With PBEsol + defect scattering theory, we obtain for N at a vacancy of Os near Os on Al's site in Os2Al3 (I4/mmm) (replacing one 2a Al atom) (remark: not checked against measurements; spin-orbit coupling would change it; it's magnetic in only some functionals) a Δρ0,avg/c in the dilute limit of 106 μΩ cm per at.%.
With r2SCAN + defect scattering theory, we obtain for an additional atom of scandium in ScAl (Pm-3m, no. 221) (on an Al site, having kicked out the Al atom) (remark: not checked against measurements; may not be converged with the cell's size; less reliable, as a host atom has left its site; may depend on the cell's size; it's magnetic in only some functionals) a Δρ0/c in the dilute limit of 35.6 μΩ cm per at.%.
Calculations on C_{i}-Va_{Ru} in Ru2Si (Pnma, no. 62) (vacancy on the 4c Ru site whose nearest neighbor is Si at 2.44 Å, in another hole beside the vacant site) with RPBE + defect scattering theory (remark: not checked against measurements; less reliable, as a host atom has left its site) yield a Δρ0,avg/c in the dilute limit of 68.3 μΩ cm per at.%.
Calculations on N_{i}-Va_{Al} in zirconium trialuminide (I4/mmm, no. 139) (Al(4e) vacancy, Strukturbericht D0_23) with RPBE + defect scattering theory (remark: not checked against measurements) yield a Δρ0,avg/c in the dilute limit of 38.4 μΩ cm per at.%.
With r2SCAN + defect scattering theory, we obtain for C_{i}-Va_{Ru} in Ru2Al3 (I4/mmm, no. 139) (remark: not checked against measurements; only metastable, as the same atoms are lower as a pair) a Δρ0,avg/c in the dilute limit of 71.1 μΩ cm per at.%, a dilute-limit defect resistivity per at.% for current along a of 42.9 μΩ cm per at.% and a Δρ0,c per at.% in the dilute limit of 128 μΩ cm per at.%.
Calculations on N_{i}-Va_{Ti} in titanium disilicide (Cmcm, no. 63) with PBEsol + defect scattering theory (remark: not checked against measurements) yield a Δρ0,avg/c in the dilute limit of 78.1 μΩ cm per at.%.
With RPBE + defect scattering theory, we obtain for O_{i}-Va_{Sc} in scandium trialuminide (Pm-3m, no. 221) (remark: not checked against measurements) a Δρ0/c in the dilute limit of 25.3 μΩ cm per at.%.